Simulation summary

optB88-vdW//rev-vdW-DF2 run on the reaction SiClI* → SiI* + Cl* on Co/Si-terminated CoSi2(110) (remark: the same calculation in rev-vdW-DF2 missed its lab check; the barrier may be too low, as DFT didn't follow the whole path) finished: activation energy from the adsorbed reactant = 0.44 eV
r²SCAN run on Al3Os2 [I4/mmm], suspended (101)-oriented film, 3.09 nm in thickness,, 51 atomic layers, symmetric Al termination, as-cut d_12 = 0.59 Å to the subsurface Al layer, T = 300 K, I ∥ [010], atomic-sphere projection (remark: magnetic here, unlike the bulk, perhaps spuriously; functionals differ widely on its moments) finished: ballistic conductance projected onto layer 31 from the top (Al), normalised to the total = 0.2 %, ballistic conductance projected onto layer 32 from the top (Al), normalised to the total = 0.4 %, ballistic conductance projected onto layer 33 from the top (Os), normalised to the total = 4.7 %, ballistic conductance projected onto layer 34 from the top (Os), normalised to the total = 4.4 %, ballistic conductance projected onto layer 35 from the top (Al), normalised to the total = 0.4 %, ballistic conductance projected onto layer 36 from the top (Al), normalised to the total = 0.2 %
r²SCAN run on 4H-SiC [P63mc], F on C's site next to Ti on Si's site, 4H polytype, charge -1, on the C site with 4 Si at 1.89 Å and the Si site with 4 C at 1.89 to 1.90 Å finished: Bader charge of one Si atom 2.3 Å from the defect center = 1.78 e, Bader charge of one Si atom 2.4 Å from the defect center = 1.73 e, Bader charge of one C atom 2.4 Å from the defect center = -2.57 e, Bader charge of one C atom 2.5 Å from the defect center = -2.58 e, Bader charge of one Si atom 2.5 Å from the defect center = 2.86 e, Bader charge of one C atom 2.9 Å from the defect center = -2.54 e
r²SCAN run on NiSi [Pnma], MnP-type structure, axes b < a < c, in uniaxial strain normal to (010), lateral lattice held (remark: past the first instability in r2SCAN) finished: deformation energy ΔE at 15% strain in tension = 172.4 meV per atom, deformation energy ΔE at 18% strain in tension = 236.7 meV per atom, deformation energy ΔE at 21% strain in tension = 306.4 meV per atom, deformation energy ΔE at 24% strain in tension = 379.9 meV per atom, deformation energy ΔE at 27% strain in tension = 456.0 meV per atom, deformation energy ΔE at 30% strain in tension = 534.6 meV per atom
LAK on r²SCAN geometries run on a-In-Zn-O (cation ratio In:Zn = 1:3), O atom (bonded to 1 In and 2 Zn; to 1 In and 3 Zn without the defect; 3.80 Å from the defect) at interstitial H (charge +1; as a hydroxyl; nearest metals Zn at 2.3 Å, Zn at 2.4 Å, Zn at 2.5 Å, Zn at 2.8 Å and In at 3.3 Å) (remark: such values missed their lab check; a learned potential made the glass; includes a lasting rearrangement of the glass; the sign means little, as η is near 1) finished: ¹⁷O quadrupole coupling C_Q (eQV_zz/h) = -3.38 MHz
LAK on r²SCAN geometries run on InP (F-43m) with Ga on 1.56% of the In sites (3.1×10²⁰ cm⁻³), periodic array of neutral dopants, at the undoped r2SCAN+rVV10 lattice, no spin-orbit coupling (remark: the same calculation in HSE06 missed its lab check) finished: calculated doping-induced band gap change between the host-like band edges = -0.016 eV
ωB97X-D3(BJ) run on the reactant complex of the gas-phase ligand exchange MoI4 + SiH3N(CH3)2 → Mo(N(CH3)2)I3 + SiH3I, triplet finished: relative entropy at 298 K and 1 bar (vs. separated reactants) = -187.6 J/(mol K), total Hirshfeld charge of the reactant 1 fragment = -0.07 e, net spin population on the first reactant fragment = 1.95
r²SCAN ΔSCF on r²SCAN+rVV10 geometries run on pristine β-Si3N4(10-10), C atom (in C2H5Zn; bonded to 3 H and C) of reacted ZnEt2 (split into C2H5Zn (on N) and C2H5 (on Si)), at a coverage of 0.76/nm² (remark: not checked against measurements; other products may be lower) finished: C 1s CLS referenced to C bonded to 3 H and C in the free ZnEt2 molecule = -0.48 eV, initial-state part of the C 1s shift (relative to C bonded to 3 H and C in gaseous ZnEt2) = 0.53 eV, relaxation (final-state) contribution to the C 1s core-level shift relative to C bonded to 3 H and C in gaseous Zn(C2H5)2 = -1.01 eV
HSE06 run on silicon and cerium co-doped ZrO2, monoclinic P21/c polymorph, 3.12% and 3.12% of cation sites respectively, cell and ions relaxed to zero stress, single Zr30SiCeO64 SQS cell (remark: not checked against measurements) finished: calculated band gap E_g (counting any defect levels) = 4.26 eV
r²SCAN-D4//ωB97X-D3(BJ) run on the gas-phase dissociative ionization e⁻ + LaH(NMe2)2 → LaH(NMe2) + NMe2⁺ (rearranged) + 2 e⁻ (remark: not checked against measurements) finished: thermodynamic energy threshold E_thr at 0 K = 9.32 eV
PBEsol (partly with r²SCAN force constants) + T-matrix and Boltzmann transport run on corundum-type Ga2O3, Mg interstitial (Mg_i), charge state +2, free-carrier scattering neglected, directionally averaged (remark: the same calculation in r2SCAN missed its lab check on dopants that give free carriers; the defect's scattering is probably a little low) finished: κ_L at 300 K with 1 × 10¹⁷ defects/cm³ = 15.2 W m⁻¹ K⁻¹, lattice thermal conductivity at 300 K for a defect concentration of 1 × 10¹⁸ cm⁻³ = 15.2 W m⁻¹ K⁻¹, phonon thermal conductivity at 300 K and a defect density of 1 × 10¹⁹ cm⁻³ = 14.8 W m⁻¹ K⁻¹, lattice thermal conductivity at 300 K for a defect concentration of 1 × 10²⁰ cm⁻³ = 12.4 W m⁻¹ K⁻¹, phonon heat conductivity for 1 × 10²¹ defects per cubic centimeter at 300 K = 7.03 W m⁻¹ K⁻¹
PBEsol ΔSCF on r²SCAN+rVV10 geometries run on bare Al(111), O atom (bonded to C; one of 2 alike) of intact adsorbed CoCp(CO)2, coverage 0.91 per nm² (remark: its lab check passed, but had no case like this; partly dissociated, with a bond stretched by over 18%) finished: E_B(O 1s) (E_F = 0, calibrated to one experimental line) = 532.54 eV
HSE06 run on α-quartz SiO2, Mg-for-Si substitution neighboring a Li interstitial (Mg_Si–Li_i), global-minimum configuration found for each charge state (remark: the spin is unsure; not checked against measurements) finished: (+1/0) CTL above the VBM = 1.12 eV, linear pressure coefficient of ε(+1/0) − E_VBM = 30 meV/GPa, d[E_C − ε(+1/0)]/dP = 75 meV/GPa
r²SCAN on r²SCAN+rVV10 geometries run on unsupported (101) nanosheet comprising 8 cationic layers of orthorhombic Pca21-ZrO2, polar c axis, 37 Å² surface cell with 4 H2O adsorbed per face and 1 H⁺ moved from the P+ face to the P− face (remark: not checked against measurements; the bare film is only metastable) finished: ΔE_ads per cell for H2O on the clean film (negative for exothermic adsorption) = -11.127 eV
DD-PBE0 run on an O vacancy holding one H in amorphous In-Si oxide (In:Si = 5:1), mean over sites, Fermi level at the conduction band minimum, against ½O2 and ½H2 (remark: a learned potential made the glass; not checked against measurements) finished: E_f (q = +1) = 3.34 eV
PBEsol at r²SCAN's lattice run on diamond cubic Si [Fd-3m], Al on Si's site next to interstitial Ni, charge -1, Cs symmetry, atom: the defect's Al, with 4 Si and 1 Ni as neighbours finished: Einstein wavenumber ν̃_E in the stiffest direction with the remaining atoms held fixed (supercell of 64 sites, one k-point) = 407 cm^-1
HSE06 on r²SCAN geometries run on a-In-Zn-O (cation ratio In:Zn = 5:1), O atom (bonded to 3 In at 2.03 to 2.09 Å), non-defective cell, melt-quench realization 7 (remark: such values missed their lab check; a learned potential made the glass) finished: ¹⁷O quadrupole coupling C_Q (eQV_zz/h) = 5.51 MHz
DD-r²SCAN run on bixbyite In2O3 [Ia-3], Mg-for-In substitution neighboring an In-site vacancy (Mg_In–V_In), global-minimum configuration found for each charge state (remark: not checked against measurements) finished: defect relaxation volume for q = 0 = 0.3 Å^3
HISS run on InGaZnO4 [P2/m], Si on Ga's site next to Zn on Ga's site, with its cations ordered, net spin 1 μB at charge +1 and 0 μB at charge 0 (remark: such values missed their lab check) finished: classical (Franck-Condon) emission energy for radiative electron capture at charge +1 = 1.82 eV, vertical hole photoionization energy of the defect in charge state +1 = 2.22 eV
ωB97M-V/SMD//B3LYP-D4 run on the aqueous cleavage of the Ga-O bond of Ga(OH)2(H2O)-OZn(OH)(H2O)2 (a cluster model of an oxide of In, Ga, Zn or Sn, such as IGZO or ITO) by water, 3 further explicit waters, in pure water, hydrolysis (remark: this method missed its lab check; the metal has fewer neighbors than in many solids, so may react far more easily than its film; the metal may hold too few waters; ωB97M-V's barriers on metals are below measured ones; forms with a further bridge, which can be much lower, were left out) finished: largest free energy barrier at 25 °C measured from the reactants or any preceding minimum = 29.4 kJ/mol, log10 of the Eyring rate constant per bond (s⁻¹) in pure water at 25 °C = 7.6
PBEsol ΔSCF on r²SCAN+rVV10 geometries run on bare C54-phase TiSi2(001), C atom (bonded to N and 3 C; one of 2 alike) of intact adsorbed SiH2(NHtBu)2, at a coverage of 0.64/nm² (remark: not checked against measurements; the thin slab distorts; the surface is metastable, as it has a lower form; at best metastable, as a reacted form is lower; the hole is probably overscreened in this small cell) finished: core-level C 1s binding-energy shift (relative to C bonded to N and 3 C in gaseous SiH2(NHtBu)2, after adding the adsorbate-free surface's work function) = -0.75 eV
r²SCAN on HSE06 geometries run on wurtzite AlN [P6_3mc], C-for-N substitution neighboring a Ti-for-Al substitution (C_N–Ti_Al), charge +1, spin 1/2, about C3v symmetry, nucleus: Ti with 3 N at 1.92 Å and 1 C at 1.97 Å, part of the defect, 1.97 Å from the atom with the most spin (remark: transition-metal guests' couplings missed their lab check; the orbital term is left out, and may be large; in a test radical the isotropic part was over 25% off the all-electron value) finished: axial component of the ⁴⁷Ti hyperfine tensor, (A∥ − a_iso)/2 = -7.72 MHz
harmonic transition-state theory on r²SCAN+rVV10//rev-vdW-DF2 run on hydrogen transfer from adsorbed CHCHCCHCH to the Si-terminated HfSi(210) surface (b < c < a setting) to form adsorbed CHCHCCHC (remark: the same calculation in rev-vdW-DF2 missed its lab check on barriers) finished: log10(k_f/s⁻¹) at 200 °C = 3.4, log10(k_f/s⁻¹) at 300 °C = 5.1, log10(k_f/s⁻¹) at 400 °C = 6.3, base-10 logarithm of the per-site reverse rate constant in s⁻¹ at 300 °C and unit coverages = 6.0
HSE06 (relaxed in HSE06) + transition-state theory with r²SCAN prefactors run on oxygen vacancy in amorphous indium–gallium oxide (In:Ga atomic ratio 3:1), S2 (180-atom structural model) (remark: a learned potential made the glass; not checked against measurements) finished: log10 of the diffusion pre-exponential factor D_0 in cm²/s, charge state +2, 100 to 400 °C = -0.5
harmonic transition-state theory on r²SCAN+rVV10//rev-vdW-DF2 run on elementary step Ti(CH3)Cl3(ads) + H(ads) → TiCl3(ads) + CH4(ads) on the Al-terminated (110) surface of Al3Ti (remark: the same calculation in rev-vdW-DF2 missed its lab check on barriers; the barrier may be far too high, as the path may not begin at the reactant's lowest pose) finished: 200 °C forward rate constant per site at unit coverages, log10(k/s⁻¹) = 3.0, 300 °C forward rate constant per site at unit coverages, log10(k/s⁻¹) = 4.8, 400 °C forward rate constant per site at unit coverages, log10(k/s⁻¹) = 6.2
DD-PBE0 on HSE06 geometries run on zinc-blende GaP [F-43m], Au-for-Ga substitution (Au_Ga), charge +1, spin 3/2, about Td symmetry, nucleus: P with 4 Ga at 2.36 to 2.37 Å, 5.95 Å from the atom with the most spin, mean of 12 alike (remark: the ground state is unsure; the isotropic part lacks core polarization) finished: ³¹P Fermi contact hyperfine constant = 9.60 MHz, ³¹P anisotropic hyperfine coupling constant b (A∥ = a + 2b) = 5.29 MHz
HSE06 at r²SCAN's lattice run on zinc-blende InP [F-43m], Cd on In's site next to P on In's site, charge +1, Cs symmetry (remark: further local modes may be missing) finished: interatomic distance d_P–P from the defect P, averaged over 4 adjacent P atoms (single-k-point calculation, 64-site supercell) = 2.259 Å
RPBE run on interstitial hydrogen in the Σ5 (310)[001] symmetrical tilt grain boundary of face-centred cubic Cu, one H atom per 0.20 nm² of GB area, tension normal to the GB at 0 K, lateral lattice parameters fixed, 40-site bicrystal, minimum width 3.6 Å, GB spacing 12 Å (remark: not checked against measurements; usually a few % past an instability) finished: highest normal stress reached in ideal tensile deformation = 11.2 GPa
B3LYP-D4/C-PCM run on third transition state in the aqueous cleavage of the Si-O bond of SiF3-OGa(OH)2(H2O) (a cluster model of a silicate of Ga) by water (helped by H3PO4), 3 further explicit waters, etchant at 1 mol/L, associative path; at this point: Si-O breaks and H transfer (remark: the vibrations don't confirm a saddle) finished: d(Si–O) for the bond to the leaving group = 2.345 Å, modulus of the imaginary frequency ω_i = 24 cm^-1
HSE06 (relaxed in HSE06) run on O-site N dopant in amorphous InGaZnO (In/Ga/Zn = 1/1/4), O site originally coordinated by Ga (1.83 Å), Zn (1.98 Å) and In (2.05 Å) (remark: a learned potential made the glass; not checked against measurements, and a related check on crystals missed; the RPA puts such levels lower in energy; one site in one model; includes a lasting rearrangement of the glass) finished: (+1/-1) CTL below the CBM = 0.33 eV
LAK on r²SCAN geometries run on In-Ga-Zn oxide (amorphous, 2:3:1 metal atomic ratio), O atom (bonded to 2 In and 1 Ga; 3.11 Å from the defect) at interstitial H (charge +1; as a hydroxyl; nearest metals Ga at 2.6 Å, In at 2.7 Å, In at 2.7 Å, Zn at 3.2 Å and Ga at 3.2 Å) (remark: such values missed their lab check; a learned potential made the glass; includes a lasting rearrangement of the glass) finished: ¹⁷O quadrupole coupling C_Q (eQV_zz/h) = 4.76 MHz
DD-PBE0 on HSE06 geometries run on B1 MgO, Os-for-Mg substitution (Os_Mg), charge -1, spin 1/2, about D4h symmetry, nucleus: Mg with 6 O at 1.90 to 2.13 Å, 4.33 Å from the atom with the most spin, mean of 2 alike (remark: the isotropic part lacks core polarization) finished: ²⁵Mg isotropic hyperfine coupling constant = -8.67 MHz, b(²⁵Mg) = (A∥ − a)/2 = -0.53 MHz